DFT results

## Pd3Ag2Ga8 (P2/m)
DFT-r2SCAN results
n(Ga 4p) per atom summed over filled states: 2.0
occupied Ga 4p band centre relative to E_F: -3.79 eV

## HfNi4Cu (F-43m)
DFT-r2SCAN results
DOS(E_F) (with SOC): 0.60 per eV per atom
cohesive energy with SOC: 5.04 eV/atom

## Li4AgPu3S8 (R-3m)
DFT-r2SCAN results
DOS(E_F) (with SOC): 0.71 per eV per atom

## LaYCu2GeSi (P3m1)
DFT-r2SCAN results
volume-normalised absorption cross-section of a small spherical particle in water over 400–700 nm: 18 μm²/μm³
volume-normalised absorption cross-section of a small spherical particle in water over 700–1350 nm: 4.7 μm²/μm³

## YAuSe2 (Pc)
r²SCAN shifted to the HSE06 gap results
RI (long-wavelength limit): 3.46
electronic dielectric constant: 12.0
n(589 nm): 4.25
long-wavelength Δn: 0.800
birefringence value (Δn) at λ = 589 nm: 1.105
direct absorption onset at α = 1 μm⁻¹: 1.61 eV

## LaInTeO6 (P-31c)
DFT-r2SCAN results
elastic modulus c11: 241 GPa
elastic modulus c12: 126 GPa
elastic modulus c13: 92.1 GPa
elastic modulus c33: 149 GPa
elastic modulus c44: 60.0 GPa
elastic modulus c15: 20.0 GPa

## TmNiC2 (Amm2)
DFT-r2SCAN results
G-modulus: 110 GPa
E: 273 GPa
Poisson's ratio: 0.24
density: 9.03 g/cm³
inverse volume compressibility: 167 GPa
universal anisotropic index: 0.44

## Mn4CrO8 (C2/m)
r²SCAN+U results
m* of holes at 2° from the normal to (100): 1.3 m₀
hole effective mass along the b axis: 1.6 m₀
effective mass of holes at 2° to the c-axis: 2.4 m₀